Simulation summary

Task: estimate the r2SCAN result for MgPd (No. 123) (remark: metallic, and in good metals electrons carry most of the heat).
Answer: electron thermal conductivity k_e at 300 K (WF law) 160 W m⁻¹ K⁻¹, Debye velocity v_D 2.61 km/s, fastest elastic wave speed in any crystal direction 5.20 km/s, speed of the slowest acoustic mode in its slowest direction 1.58 km/s, longitudinal acoustic impedance of the polycrystalline aggregate 32.9 MRayl and Cahill–Watson–Pohl κ_L,min at T = 300 K 0.77 W m⁻¹ K⁻¹

Q: What does r2SCAN give for B2 ScCu (No. 221) (remark: metallic, and in good metals electrons carry most of the heat)?
A: The electron thermal conductivity k_e at 300 K (WF law) is 33.00 W m⁻¹ K⁻¹, the Debye velocity v_D is 3.23 km/s, the fastest elastic wave speed in any crystal direction is 5.57 km/s, the speed of the slowest acoustic mode in its slowest direction is 2.59 km/s, the longitudinal acoustic impedance of the polycrystalline aggregate is 28.8 MRayl and the Cahill–Watson–Pohl κ_L,min at T = 300 K is 0.85 W m⁻¹ K⁻¹.